TiCr3C2N2 [C2/m] / PBEsol (remark: doubtful: it relaxed to a cell whose proportions differ from the given one's by over 8%) / V/N 8.4 Å3/atom
LaRuSn [C2/m], (001)-oriented surface, 19.9 Å thick layer / r²SCAN / calculated E_g 0.00 eV
HfZr2S6 [P-3m1] / r²SCAN / cell parameter a 4.703 Å / cell length c 9.145 Å / density 5.246 g/cm3 / mean NN distance 2.555 Å / minimum distance between any two atoms 2.525 Å
Mg2LaSnGe, (100)-oriented slab, ≈9 Å thick, Mg → Al substitution at the outermost Mg sites / HISS / N(E) within ~0.2 eV of E_F 0.415 states/eV per atom
TiPtS3Te [Cm] / r2SCAN+D3(BJ) / cell parameter a 12.94 Å / cell length b 3.554 Å / cell length c 5.998 Å / density 6.216 g/cm3 / mean NN distance 2.403 Å / average bond length from Te to its 3 closest atoms 2.704 Å
La4CoBi2 [I4/mmm] / SevenNet-l3i5 (machine-learned potential) / V/N 33.6 Å3/atom
Mg4Au3In [R-3m], (10-10)-oriented surface, 4.1 Å thick layer / r²SCAN / work function 3.59 eV
ScSbTe3 [Pnma] / PBEsol / harmonic mean of the directional hole effective masses 0.448 m₀ / isotropic shear modulus μ (Hill approximation) 14.18 GPa / isotropic Young's modulus in the Voigt–Reuss–Hill (VRH) scheme 37.02 GPa / Voigt-Reuss-Hill Poisson ratio ν_VRH 0.305 / longitudinal wave velocity of the polycrystalline aggregate 2.934 km/s
Ag4SiSe4 [Cm] / MACE-MPA-0 (machine-learned potential) / bulk modulus 37 GPa
β-Nb2C, (11-20)-oriented surface, 10.8 Å thick layer / HISS (remark: doubtful: it includes the strain energy of another functional's geometry) / surface energy γ 3.67 J/m²
MgBeGe2P3Sb [P1] / r2SCAN+rVV10 / V/N 21.5 Å3/atom
Ti4VPd3 [P4/mmm], neutral Ti-site vacancy (v_{Ti}) (next to 8 Pd and 4 Ti), supercell size: 32 atoms / PBEsol (remark: doubtful) / total magnetization of the cell 0.583 μB / largest atomic spin magnetic moment 0.149 μB
LaSc3Al4O12 [Im-3m] / PBEsol (remark: doubtful: the cell and its end members may not have kept one structure) / excess enthalpy over a mechanical mixture of Pm-3m LaAlO3 and Pm-3m ScAlO3 8.369 meV atom⁻¹
antifluorite Ca2Sn, (311)-oriented surface, 11.3 Å thick layer / PBEsol / work function 3.22 eV
Ba2AgO3 [Immm], Na replacing Ag (Na_{Ag}), substituted fraction x = 1/5 / r²SCAN / substitutional energy -1.36 eV
H-phase Ti2AlC, Ge replacing C (Ge_{C}), substituted fraction x = 1/8 / PBEsol / substitutional energy 3.91 eV